Simulation summary

An O atom (bonded to 2 Si at 1.62 to 1.63 Å with an angle of 125°; 5.4 Å into the amorphous Si4O5N2 from the interface) in a stack of Si4O5N2/Si(001) interface was studied in HSE06 ΔSCF (remark: atoms' shifts narrowly missed their lab check; one small model of the interface), where its O 1s binding energy shift relative to the average inside the amorphous Si4O5N2 equals -0.07 eV.
Within one-shot HSE06 on r²SCAN+rVV10 orbitals and geometries, a free-standing (011) film of 8 cation layers cut from polar orthorhombic (Pca21) ZrO2 (polar axis c, at -1.5% biaxial strain, with 1 × (OH⁻ added on the positive face and H⁺ added on the negative face) per 37 Å² cell) (remark: not checked against measurements; sensitive to the arrangement of H; the k-mesh can miss a band edge) is found to have an IE (positive polar face) of 7.62 eV, an ionization potential of the negatively polarized surface of 6.74 eV, a χ (P⁺ surface) of 2.45 eV, an electron affinity (negative polarization face) of 1.57 eV and a theoretical bandgap energy (counting any surface states) of 5.2 eV.
The reaction RuCpEt(CO)2 → Ru(C5H5)Et(CO)* + CO* (RuCpEt(CO)2 = dicarbonyl(cyclopentadienyl)(ethyl)ruthenium) on clean (001) surface of C54-type TiSi2 (lateral cell area: 1.57 nm²) was studied in r²SCAN+rVV10 (remark: this method missed its lab check on barriers; a higher saddle may lie on the way; includes a rearrangement of the surface; other bonds change too; the adsorbed molecule has a nearly broken bond; the slab has a lower form), where its reaction barrier from the adsorbed state equals 0.16 eV.
The Ge_Mg defect in cubic MgO (Fm-3m) (with 1 × 10²⁰ cm⁻³ of charge-neutral defects) was studied in PBEsol (partly with r²SCAN force constants) + T-matrix and Boltzmann transport (remark: the same calculation in r2SCAN missed its lab check), where its κL (300 K, boundary MFP 20 nm) equals 16.8 W m-1 K-1, its κL (300 K, boundary MFP 100 nm) equals 25.6 W m-1 K-1 and its κL (300 K, boundary MFP 1000 nm) equals 33.5 W m-1 K-1.
Within r²SCAN, an In atom (neighbours O at 2.13, 2.13, 2.18, 2.20, 2.23 and 2.37 Å; nearest metal Ga at 2.99 Å; 4.37 Å from the defect) at interstitial H (charge 0; as H on metal; nearest metals Zn at 1.7 Å, In at 2.2 Å, Ga at 2.7 Å, Ga at 3.1 Å and Ga at 3.2 Å) in amorphous InGaZnO4 (remark: a learned potential made the glass; the structure isn't a minimum in HSE06; this form is never the stable one in HSE06) is found to have a l = 0 component of the spin population in the atom's PAW augmentation sphere of -0.001 electrons, a p-projected spin density integrated over the atomic PAW sphere of -0.001 electrons and a net spin of d character in the atom's projector augmented-wave sphere of 0.000 electrons.
the HfCl4 + H2O2 → Hf(OOH)Cl3 + HCl TS (protolysis, gas phase) (singlet-state reaction) was studied in ωB97X-D3(BJ), where its imaginary frequency ν‡ (absolute value) equals 398 1/cm and its total Hirshfeld charge of the reactant 1 fragment equals -0.07 e.
Al_Hf–V_O complex at the 180° (100) domain wall in orthorhombic Pca2_1 HfO2 (with tetragonal displacements continuing across the wall and no slip of the polar layers, defect associate of charge +1 occupying (0, 0, 0) and (0.25, -0.25, 0.25) in reduced coordinates of the nonpolar parent, 3-fold coordinated oxygen site, 51 Å² of wall per associate) was studied in r²SCAN+rVV10 (remark: not checked against measurements; the wall slides freely from some places; the fixed cell favours places midway through a step; uncorrected for its images' field, which can attract the wall), where its defect–domain-wall binding energy (positive = attractive) equals 0.254 eV.
Within binary-encounter-Bethe (BEB) theory on Hartree-Fock orbitals with an ωB97M-V threshold, gaseous TiCl3(NH3) (name: amminetrichlorotitanium) (remark: not checked against measurements; its ionization threshold is unsure; Hartree-Fock's electronic state may differ from DFT's) is found to have a Maxwellian electron-impact ionization rate coefficient at Te = 2 eV of 3.6e-16 m³/s, a Maxwellian electron-impact ionization rate coefficient at Te = 3 eV of 3e-15 m³/s, a Maxwellian electron-impact ionization rate coefficient at Te = 5 eV of 2e-14 m³/s and a Maxwellian electron-impact ionization rate coefficient at Te = 10 eV of 1.1e-13 m³/s.